Formula & Space group & Functional & Energy of formation [eV/atom] & experiment \\
\hline
Eu₂OsH₅ (europium osmium hydride) & I4mm & r2SCAN & -0.57 & - \\
breyite (CaSiO₃) & - & r2SCAN+rVV10 & -3.31 & formation enthalpy = -378.6 kcal/mol, or -3.284 eV/atom (β (wollastonite), 298 K) \\
Zn₁₅CoV₁₆O₄₈ (zinc cobalt vanadium oxide) & P1 & r2SCAN+U & -2.15 & - \\
As1 Ba1 Cd1 F1 & P4/nmm & r2SCAN & -2.10 & - \\
ordered CdSe₀.₂₅S₀.₇₅ & Pmn2₁ & r2SCAN+rVV10 & -0.77 & - \\
Sc₃₂CrSb₃₁ (scandium chromium antimonide) & Im3̄m & r2SCAN & -0.67 & - \\
Y-Ni-Ga compound YNiGa & Pnma & r2SCAN & -0.66 & - \\
LuVO₃ perovskite & - & r2SCANh & -3.38 & - \\
Nd-Cu-Zn compound NdCu₂Zn₉ & I4₁/amd & r2SCAN & -0.29 & - \\
B2 TiOs & Pm-3m & r2SCAN & -0.81 & - \\
CsK2PdF5 & P4/mbm & r2SCAN+rVV10 & -2.56 & - \\
As2Se3 & Pnma & HSE06+D3 & -0.10 & As2Se3 (phase not stated): formation enthalpy = -102.6 kJ/mol \\